When interstitial H (charge -1; 1.3 Å into the amorphous SiO2 from the interface; nearest its centre are H at 0.0 Å, Si at 1.5 Å and H at 2.3 Å) in a stack of SiO₂ film on the Si(110) substrate is calculated with PBEsol on HSE06 geometries (remark: atoms' shifts narrowly missed their lab check; one small model of the interface), the defect-induced initial-state Si 2p CLS of a single atom at 3.9 Å from the centre of the defect is -0.23 eV.
We ran PBEsol on HSE06 geometries on a C dangling bond (backed by three Si, a C adatom over a second-layer C) with N in place of the C (charge +2; 0.1 Å into the 4H-SiC from the interface at the Si face (0001) of 4H-SiC; nearest its centre are N at 0.0 Å, C at 1.6 Å and Si at 1.9 Å) in a stack of SiO₂/4H-SiC stack with (0001) and (000-1) interfaces (remark: atoms' shifts narrowly missed their lab check; one small model of the interface) and found that its defect-induced initial-state Si 2p binding-energy shift averaged over 2 atoms 3.6 Å from the defect center is 1.00 eV, its defect-induced initial-state O 1s CLS of a single atom at 3.7 Å from the centre of the defect is 0.86 eV and its defect-induced initial-state Si 2p CLS of a single atom at 3.7 Å from the centre of the defect is 0.96 eV.